First-principles data

Formula; System; Theory; Remark; Theoretical intrinsic coercivity from the steepest slope of the polarization-reversal path, forward [MV/cm]; Intrinsic E_c from the steepest slope of the path (backward) [MV/cm]
Hf0.5Zr0.5O2:Er (Pca2₁, 6.25% cation-site substitution, 1.56% of O sites vacant for charge balance); uniform cation-plane-crossing switching path through Pbcm (oxygen crosses), (111) film, ε_biax = -2%, one quasirandom Hf15Zr15Er2O63 cell; LDA; "the same calculation in r2SCAN+rVV10 missed its lab check; real films switch at far lower fields"; 16.7; 15.3
wurtzite Al0.67Sc0.33N with Zn on 4.17% of the cation sites and Si on 4.17% of the cation sites; stress-free, one quasi-random Al28Sc16Si2Zn2N48 cell, uniform polarization reversal through the layered hexagonal structure; LDA; "the same calculation in r2SCAN+rVV10 missed its lab check; real films switch at far lower fields"; 8.1; 8.1
polar orthorhombic (Pca21) Hf0.5Zr0.5O2 with Y on 6.25% of the cation sites and W on 3.12% of the cation sites; stress-free, one quasi-random Zr15Hf14Y2WO64 cell, uniform polarization reversal with oxygen crossing the cation planes, through Pbcm; LDA; "the same calculation in r2SCAN+rVV10 missed its lab check; real films switch at far lower fields"; 16.6; 16.5
polar orthorhombic (Pca21) HfO2 with Gd on 12.5% of the cation sites and compensating vacancies on 3.12% of the O sites; (111) film at 0% biaxial strain, one quasi-random Hf28Gd4O62 cell, uniform polarization reversal with oxygen crossing the cation planes, through Pbcm; LDA; "the same calculation in r2SCAN+rVV10 missed its lab check; real films switch at far lower fields"; 24.0; 28.9
HfO2:Y (Pca2₁, 12.5% cation-site substitution, 3.12% of O sites vacant for charge balance); uniform cation-plane-crossing switching path through Pbcm (oxygen crosses), (111) film, ε_biax = -2%, one quasirandom Hf28Y4O62 cell; r²SCAN; "the same calculation in r2SCAN+rVV10 missed its lab check; real films switch at far lower fields"; 20.5; 27.4
polar orthorhombic (Pca21) Hf0.5Zr0.5O2; (101) film at +3% biaxial strain, one quasi-random Hf16Zr16O64 cell, uniform polarization reversal with oxygen crossing the cation planes, through Pbcm; r²SCAN; "the same calculation in r2SCAN+rVV10 missed its lab check; real films switch at far lower fields"; 18.7; 18.6
HfO2:(Y,V) in the polar Pca2₁ phase, on 3.12% and 3.12% of cation sites respectively; no applied stress, one quasirandom Hf30YVO64 supercell, single-domain homogeneous reversal by way of the T phase (P4_2/nmc); r2SCAN+rVV10; "this method missed its lab check; the tetragonal structure is distorted; real films switch at far lower fields"; 17.9; 15.1
polar orthorhombic (Pca21) ZrO2 with La on 6.25% of the cation sites and compensating vacancies on 1.56% of the O sites; (111) film at +2% biaxial strain, one quasi-random Zr30La2O63 cell, uniform polarization reversal with oxygen crossing the cation planes, through Pbcm; r²SCAN; "the same calculation in r2SCAN+rVV10 missed its lab check; real films switch at far lower fields"; 16.1; 14.9